Within r2SCAN+rVV10, an unsupported (100) nanosheet comprising 6 cationic layers of orthorhombic Pca21-HfO2 (polar axis along c, 1×2 supercell, clean surfaces, 1 Be substituting for Hf in the outermost cation layer, 1 O vacancy, both per 51 Å² supercell) (remark: not checked against measurements; the doped film is only metastable) is found to have a mean Be ECoN of 3.1, a mean distance from Be to its bonded neighbours of 1.626 Å, a mean Be Bader charge of 1.74 e, a d_min(Be–V_O) of 3.11 Å and a change in bond vectors far from the dopant atoms (mean) of 0.01 Å.